According to r2SCAN, Pb3Zr2TiO9 (Pm) (-1.6% biaxial strain in the (010) plane) has a strain energy of 5.748 meV per atom and a mean in-plane stress (negative in compression) of -3.994 GPa.

At the CHGNet 0.3.0 (machine-learned potential) level, pyrite-type stannic oxide (Pa-3) ((111) plane strained biaxially by +2%, remaining dimensions unchanged) shows a strain energy of 9.292 meV per atom and a mean in-plane stress (negative in compression) of 6.277 GPa.

At the PBEsol level, Al2 Ga1 In1 O6 (Cm) (+3% (100) biaxial strain) shows a strain energy of 15.16 meV per atom and a mean in-plane stress (negative in compression) of 7.371 GPa.

At the PET-OMat-S (machine-learned potential) level, K1 Li1 Nb2 O6 (R3m) (+0.8% (0001) biaxial strain) shows a strain energy of 0.822 meV per atom and a mean in-plane stress (negative in compression) of 0.941 GPa.

At the GFN1-xTB (tight binding) level, α-silicon nitride (P31c) ([0001]–[1-100] shear strain: +3.6%) shows a strain energy of 3.797 meV per atom and a shearing stress of 2.957 GPa.

According to PET-OMAD-S (machine-learned potential), a free-standing 2D crystal of Se1 Ta4 Te1 (ε_yy = +2.25%, other strain components zero, y in-plane and ⊥ shortest lattice vector) has a strain energy of 6.521 meV per atom and a 2D uniaxial stress σ (positive in tension) of 4.788 N/m.

At the GFN1-xTB (tight binding) level, Ge1 Si1 (Cc) (-3% (010) biaxial strain) shows a strain energy of 19.73 meV per atom and a mean in-plane stress (negative in compression) of -4.486 GPa.

According to PBE, Cd2Hg2SeTe3 (R3m) (-0.75% biaxial strain in the (0001) plane) has a strain energy of 0.788 meV per atom and a mean in-plane stress (negative in compression) of -0.477 GPa.

According to PBE+D3, Cd4 Hg2 S1 Se5 (P3m1) (-0.8% (11-20) biaxial strain) has a strain energy of 0.659 meV per atom and a mean in-plane stress (negative in compression) of -0.437 GPa.

At the PET-OMat-S (machine-learned potential) level, C7 Nb3 Ta2 V2 (R3m) (-2% uniaxial strain parallel to [0001]) shows a strain energy of 5.271 meV per atom and a uniaxial normal stress (compression negative) of -7.753 GPa.

At the PET-OMat-S+D3(BJ) (machine-learned potential) level, Li2 Nb1 O6 Ta1 (R3) (-1.5% (0001) biaxial strain) shows a strain energy of 4.992 meV per atom and a mean in-plane stress (negative in compression) of -4.765 GPa.

At the PET-OMat-S (machine-learned potential) level, L12-ordered Fe3Pt (-1% uniaxial strain parallel to [001]) shows a strain energy of 0.139 meV per atom and a uniaxial normal stress (compression negative) of -0.348 GPa.

According to PBEsol, In3Ga2AlN6 (P3m1) (+3% uniaxial strain along [11-20], other dimensions held) has a strain energy of 8.704 meV per atom and a uniaxial normal stress (compression negative) of 7.082 GPa.

According to SevenNet-0 (machine-learned potential), wolframite-type manganese(II) tungstate (+4.5% (100) biaxial strain) has a strain energy of 25.53 meV per atom and a mean in-plane stress (negative in compression) of 7.364 GPa.

At the PBE level, HfZrO4 (Cmmm) (+3% uniaxial strain along [001], other dimensions held) shows a strain energy of 14.98 meV per atom and a uniaxial normal stress (compression negative) of 12.43 GPa.

At the Tersoff (force field) level, Ge1 Si3 (P2/m) ((100) plane strained biaxially by -2.4%, remaining dimensions unchanged) shows a strain energy of 17.90 meV per atom and a mean in-plane stress (negative in compression) of -6.087 GPa.